Calculated properties

RbCaAs (P6_3/mmc) | DFT-r2SCAN | formation energy: -0.8 eV per atom